DFT results

PaCu2Si2 [I4/mmm] / DFT (r2SCAN) / E_f -0.45 eV/atom
Zr3AlC [Pm-3m] / DFT (r2SCAN) / E_f -0.60 eV/atom
Pb16PdZr4Ti11O48 [I4mm] / r2SCANh / E_f -2.46 eV/atom
BaRuO4 [Pnma] / DFT (r2SCAN) / E_f -1.79 eV/atom
Mg10Cd4SnTe16 [Imm2] / r2SCAN+rVV10 / E_f -0.79 eV/atom
Ge6Si3P4S12 [P-43m] / DFT (r2SCAN) / E_f -0.39 eV/atom
hafnium oxide [P-3m1] / r2SCAN+rVV10 / E_f -3.54 eV/atom [lab value: HfO2 (phase not stated): formation enthalpy -1113 kJ/mol, or -3.845 eV/atom (298 K)]
triclinic magnesium pyroborate / hybrid DFT (HSE06) / E_f -2.73 eV/atom
alumina [R-3m] / r2SCAN+rVV10 / E_f -3.12 eV/atom [lab value: Al2O3 (corundum, R-3c): formation enthalpy -1670 kJ/mol (293 K)]
Sr8O7(O2) [Pmma] / DFT (r2SCAN) / E_f -2.80 eV/atom
ZnMo3S4 [P1] / DFT (r2SCAN) / E_f -0.78 eV/atom
Lu4NiAu3Pb4 [P-43m] / DFT (r2SCAN) / E_f -0.67 eV/atom
BiHgO2Cl [C2/m] / r2SCAN+D4 / E_f -1.02 eV/atom
Ag14Hg6TcSi7O28 [C2] / DFT (r2SCAN) / E_f -1.25 eV/atom
Sr3SnS4 [I-43m] / DFT (r2SCAN) / E_f -1.93 eV/atom
RbNaLu2O4 [P-6m2] / DFT (r2SCAN) / E_f -2.99 eV/atom
OsPt2Sb2As2Te2 [Pca21] / r2SCAN+rVV10 / E_f -0.40 eV/atom
Cs2AgNbTe4 [Fddd] / r2SCAN+rVV10 / E_f -0.82 eV/atom
NbMnSi [Pnma] / DFT (r2SCAN) / E_f -0.61 eV/atom
AlTi2N3 [P4/nmm] / DFT (r2SCAN) / E_f -1.73 eV/atom
β-magnesium molybdate / DFT (r2SCAN) / E_f -2.49 eV/atom [lab value: formation enthalpy -1400.1 kJ/mol, or -2.4185 eV/atom (298 K)]
magnesium indium telluride [I-4] / DFT-PBEsol / E_f -0.43 eV/atom
LuSb3O9 [P21/m] / DFT (r2SCAN) / E_f -1.97 eV/atom
La3Ta3N8 [P4/mmm] / DFT (r2SCAN) / E_f -1.56 eV/atom